Fe8Co2Zn in C2/m | DFT (r2SCAN) | magnetic moment per atom: 2.26 μB per atom